First-principles data

With GW (G0W0 from PBEsol), we obtain for dinitrogen monoxide (Pnma) (at 4 GPa) a computed smallest direct gap of 9.913 eV.